{"compound": "zinc-blende GaAs", "system": "Ga antisite on the As site complexed with a S atom occupying an As lattice site (GaAs–SAs), charge +1, spin 1, about Cs symmetry, nucleus: As with 4 Ga at 2.45 to 2.49 Å, 3.94 Å from the atom with the most spin, mean of 2 alike", "method": "HSE06", "remark": "the ground state is unsure; the isotropic part lacks core polarization; in a test radical the isotropic part was over 25% off the all-electron value", "⁷⁵As isotropic hyperfine coupling constant a_iso [MHz]": 21.5, "b(⁷⁵As) (anisotropic hf term, A∥ = a + 2b) [MHz]": 12.3}